First-principles data

* amorphous multicomponent oxide with In, Ga and Zn cations in a mole ratio of 1:1:2, In atom (with a share of the trapped electrons; neighbours O at 2.12, 2.16, 2.19 and 2.48 Å; nearest metal Zn at 2.58 Å; 1.81 Å from the defect) at an O vacancy (charge 0; the missing O was bonded to 3 In and 1 Zn; nearest metals In at 1.8 Å, Zn at 1.8 Å, In at 2.2 Å, In at 2.9 Å and Zn at 3.7 Å): LAK ΔSCF on r2SCAN geometries (remark: not checked against measurements; a learned potential made the glass) core-level In 3d binding-energy shift (relative to its element's mean in the defect-free film) -0.12 eV
* antipolar o-HfO2 (Pbca) with 3.12% Mn cation substitution compensated by 1.56% vacancies on the O sublattice, zero external stress, random alloy modelled by one Hf31MnO63 SQS: r2SCAN (remark: not checked against measurements) energy relative to the polar Pca21 phase -13.2 meV per formula unit
* polar orthorhombic (Pca21) HfO2 with Tm on 12.5% of the cation sites and compensating vacancies on 3.12% of the O sites, stress-free, one quasi-random Hf28Tm4O62 cell: PBEsol (remark: not checked against measurements) Hill bulk modulus 206 GPa, Hill shear modulus 88 GPa
* wurtzite AlN with Gd on 16.7% of the cation sites, (0001) film at 0% biaxial strain, one quasi-random Al40Gd8N48 cell: PBEsol (remark: the same calculation in r2SCAN+rVV10 missed its lab check) electromechanical coupling kt² 8.9 %
* dissociation of adsorbed SiClOCH3 into SiOCH3* and Cl* on Si-terminated NbSi2(10-12): optB88-vdW//rev-vdW-DF2 (remark: not checked against measurements) reaction energy (each species adsorbed separately) -0.48 eV
* rhombohedral Al2O3 [R-3c, rhombohedral], corundum lattice, sheared along [1-100] on the (11-20) plane, remaining stresses kept at zero: r2SCAN (remark: past the first instability in r2SCAN) stiffness of the softest long-wavelength acoustic wave (at 17.5% shear strain) -5.9 GPa
* the reaction Al(dmap)I* → AlI* + dmap* on Al/Ni-terminated NiAl(110), dmap: 1-dimethylamino-2-propoxide: optB88-vdW//rev-vdW-DF2 (remark: this method puts whole depositions too far uphill) reaction energy (each species adsorbed separately) 1.03 eV
* 2-atom Co cluster on the Cu(111) surface, lowest-lying isomer found, unreacted with the support: RPBE (remark: the same calculation in r2SCAN+rVV10 missed its lab check) binding energy per atom against isolated adatoms (positive if bound) 0.28 eV, energy to detach one atom as an isolated adatom 0.57 eV, energy per atom relative to the bulk metal 1.67 eV, binding energy per atom against free atoms (positive if bound) 2.68 eV
* gas-phase reaction InH2Cl → InH2 + Cl: a collision-limit estimate on PBE0-D3(BJ) (remark: not checked against measurements) log10 of an upper bound on the high-pressure rate constant in s⁻¹ (200 °C) -28.6, log10 of an upper bound on the high-pressure rate constant in s⁻¹ (300 °C) -20.8, log10 of an upper bound on the high-pressure rate constant in s⁻¹ (400 °C) -15.3
* charge-compensated Al/Si co-doped polar orthorhombic Hf0.5Zr0.5O2 (Pca2_1) with Al on 6.25% and Si on 3.12% of cation sites and vacancies on 1.56% of O sites, no applied stress, one quasirandom Zr15Hf14Al2SiO63 supercell, lowest-energy route found for polarity inversion of 32 f.u., path unconstrained: PBEsol (remark: not checked against measurements; the polar phase is strongly distorted) switching barrier 20.9 meV per formula unit
* EtSH adsorbed on Si(100)-(2×1), with one Cl on each dimer atom, intact molecule, surface coverage 0.85 nm^-2: r2SCAN+rVV10 net Bader charge on the adsorbate 0.01 e, vacuum level shift on adsorption -0.03 eV
* gas-phase dissociative ionization e⁻ + AlH(OtBu) → AlH + OtBu⁺ (rearranged) + 2 e⁻: r2SCAN-D4//ωB97X-D3(BJ) (remark: not checked against measurements) thermochemical threshold energy at 0 K 9.59 eV